Simulation summary

Fe₆SnV₅ (Immm) was studied in r²SCAN, where its plasma frequency equals 2.76 eV, its rms Fermi velocity equals 2.39 ×10⁵ m/s, its resistivity times mean free path equals 17.7 ×10⁻¹⁶ Ω m², its lowest plasma frequency equals 1.96 eV, its highest plasma frequency equals 3.09 eV and its resistivity times mean free path along best axis equals 13.4 ×10⁻¹⁶ Ω m².
C₃HfZr₂ (P3̄m1) was studied in r²SCAN, where its plasma frequency equals 3.37 eV, its rms Fermi velocity equals 6.69 ×10⁵ m/s, its resistivity times mean free path equals 30.8 ×10⁻¹⁶ Ω m², its lowest plasma frequency equals 3.34 eV, its highest plasma frequency equals 3.38 eV and its resistivity times mean free path along best axis equals 30.5 ×10⁻¹⁶ Ω m².
Within r²SCAN, Sc₂SnZr (P4/mmm) is found to have a plasma frequency of 3.55 eV, a rms Fermi velocity of 3.66 ×10⁵ m/s, a resistivity times mean free path of 14.9 ×10⁻¹⁶ Ω m², a lowest plasma frequency of 3.40 eV, a highest plasma frequency of 3.63 eV and a resistivity times mean free path along best axis of 14.1 ×10⁻¹⁶ Ω m².
B2 AlIr was studied in r²SCAN, where its plasma frequency equals 4.38 eV, its rms Fermi velocity equals 7.38 ×10⁵ m/s and its resistivity times mean free path equals 24.0 ×10⁻¹⁶ Ω m².
Within r²SCAN, MnTa₈ (I4/mmm) is found to have a plasma frequency of 5.46 eV, a rms Fermi velocity of 4.28 ×10⁵ m/s, a resistivity times mean free path of 7.63 ×10⁻¹⁶ Ω m², a lowest plasma frequency of 4.74 eV, a highest plasma frequency of 6.66 eV and a resistivity times mean free path along best axis of 4.99 ×10⁻¹⁶ Ω m².
Within r²SCAN, C₂Nb₄SbZn (P6̄m2) is found to have a plasma frequency of 3.03 eV, a rms Fermi velocity of 3.69 ×10⁵ m/s, a resistivity times mean free path of 21.7 ×10⁻¹⁶ Ω m², a lowest plasma frequency of 2.96 eV, a highest plasma frequency of 3.17 eV and a resistivity times mean free path along best axis of 18.9 ×10⁻¹⁶ Ω m².
BCaIr (Cmce) was studied in r²SCAN, where its plasma frequency equals 2.93 eV, its rms Fermi velocity equals 4.42 ×10⁵ m/s, its resistivity times mean free path equals 29.4 ×10⁻¹⁶ Ω m², its lowest plasma frequency equals 1.33 eV, its highest plasma frequency equals 3.64 eV and its resistivity times mean free path along best axis equals 19.7 ×10⁻¹⁶ Ω m².
Mo₂ScY (P4mm) was studied in r²SCAN, where its plasma frequency equals 3.89 eV, its rms Fermi velocity equals 3.71 ×10⁵ m/s, its resistivity times mean free path equals 12.8 ×10⁻¹⁶ Ω m², its lowest plasma frequency equals 3.11 eV, its highest plasma frequency equals 4.22 eV and its resistivity times mean free path along best axis equals 11.2 ×10⁻¹⁶ Ω m².
Al₇Cu₁₆Zr₆ (Fm3̄m) was studied in r²SCAN, where its plasma frequency equals 2.07 eV, its rms Fermi velocity equals 2.43 ×10⁵ m/s and its resistivity times mean free path equals 30.6 ×10⁻¹⁶ Ω m².
Within r²SCAN, Sc3Cu2Ga (P-3m1) is found to have a plasma frequency of 3.69 eV, a rms Fermi velocity of 3.66 ×10⁵ m/s, a resistivity times mean free path of 14.0 ×10⁻¹⁶ Ω m², a lowest plasma frequency of 3.55 eV, a highest plasma frequency of 3.76 eV and a resistivity times mean free path along best axis of 13.6 ×10⁻¹⁶ Ω m².
CaLa₂RhSr (P4/mmm) was studied in r²SCAN, where its plasma frequency equals 2.53 eV, its rms Fermi velocity equals 3.60 ×10⁵ m/s, its resistivity times mean free path equals 29.9 ×10⁻¹⁶ Ω m², its lowest plasma frequency equals 2.19 eV, its highest plasma frequency equals 2.68 eV and its resistivity times mean free path along best axis equals 26.9 ×10⁻¹⁶ Ω m².
LaPt₅Si₃ (Cmcm) was studied in r²SCAN, where its plasma frequency equals 3.08 eV, its rms Fermi velocity equals 4.52 ×10⁵ m/s, its resistivity times mean free path equals 25.7 ×10⁻¹⁶ Ω m², its lowest plasma frequency equals 2.48 eV, its highest plasma frequency equals 3.85 eV and its resistivity times mean free path along best axis equals 18.1 ×10⁻¹⁶ Ω m².